formula & case & theory & remark & result \\
\hline
bilayer of α-In2Se3-type Ga2S3 (fourfold side down) midway between AbBcA BcCaB and AbBcA CaAbC stacking & anion positions in capital letters, lowest atomic plane first & HSE06-D3(BJ) on r²SCAN+rVV10 geometries & not checked against measurements; sensitive to the layer spacing, which this method didn't relax & energy relative to AbBcA BcCaB stacking 22.46 meV per unit cell \\
a bilayer of α-In2Se3-type Ga2Se3 (fourfold side down) in AbBcA CaAbC stacking & sites lettered from the bottom, anions in capitals & rev-vdW-DF2 & not checked against measurements; rough, as the gap is nearly or fully closed; sensitive to the choice of valence shells & energy relative to AbBcA BcCaB stacking 9.8 meV per unit cell; interlayer spacing between the facing atomic planes 3.208 Å \\
bilayer of α-In2Se3 (fourfold side down) midway between AbBcA BcCaB and AbBcA CaAbC stacking & anion positions in capital letters, lowest atomic plane first & optB86b-vdW & not checked against measurements; rough, as the gap is nearly or fully closed; a layer's own planes slip at some shifts, so it may keep its form only by symmetry; sensitive to the choice of valence shells & energy relative to AbBcA BcCaB stacking 29.11 meV per unit cell; interlayer spacing between the facing atomic planes 3.114 Å \\